Calculated properties

HSEsol predicts that Zr2LaNaO6 (space group No. 65) has a theoretical band gap of 4.0 eV.

HSE03 gives AlIn2N3 (space group No. 146) a theoretical band gap of 1.4 eV.

EAM (force field) gives TaCu (space group P-6m2) (remark: without LO-TO splitting) a highest zone-center phonon frequency of 238 cm-1.

PET-MAD-S 1.6 (machine-learned potential) gives AgLiH2 (space group No. 166) (remark: without LO-TO splitting) a highest zone-center phonon frequency of 940 cm-1.

PBE+U predicts that Al2Co3LiO8 (space group No. 160) has a largest spin moment on one atom of 0.000 μB.

PBE predicts that TaSi5C5Sn (space group P3) (+3% uniaxial strain along [11-20], other dimensions held) has a theoretical band gap of 0.0 eV.

PBE gives ordered PtRuGe0.5Si0.5 (space group No. 160) a density of states within about 0.4 eV of the Fermi level of 0.743 states/eV per atom.

PBE gives BiGaO3 (space group C2/m) (+0.8% uniaxial strain along [001]) a theoretical band gap of 1.7 eV.